First-principles data

1. B4 zinc monoxide, interstitial B atom (B_i), defects of charge +3, no scattering by free electrons or holes, mean over crystal directions: HSE06 (partly with r2SCAN force constants) + T-matrix and Boltzmann transport (remark: the same calculation in r2SCAN missed its lab check on dopants that give free carriers; the defect's scattering is probably a little low; rough, as an atom is too loosely held to be harmonic) threshold defect concentration (lowering the lattice thermal conductivity at 300 K by 10%) 2.6e+18 cm⁻³, threshold defect concentration (lowering the lattice thermal conductivity at 300 K by 50%) 3.9e+19 cm⁻³